m-HfO2, Al_Hf–Al_Hf complex, total magnetic moment 1 μB for q = +1 and 0 μB for q = 0
functional: r²SCAN
remark: the same atoms are lower as another defect; the host also self-traps holes; from an extrapolated curve; such barriers missed their lab check, and real ones can be far lower
Eb,p (classical, CC diagram, q = 0 before capture): 0.18 eV
Marcus hole-capture barrier, q = 0: 0.20 eV